DFT (r2SCAN) predicts that Cl at the Σ13 (31-40)[0001] symmetric tilt grain boundary in hcp Ru (most stable interstitial site, one solute atom per 0.83 nm²) (remark: this method missed its lab check) has a segregation energy from a substitutional site in bulk Ru (negative if bound) of -1.04 eV.